| Formula | Symmetry | Case | Functional | Calculated band gap [eV] |
|---|---|---|---|---|
| Hf4SnGeSi2O16 | P-4m2 | +0.8% uniaxial strain along [001] | PBEsol | 3.6 |